Simulation summary

[mBJ] GeIn₂O₇Si (Cm, monoclinic): calculated Eg^dir = 4.398 eV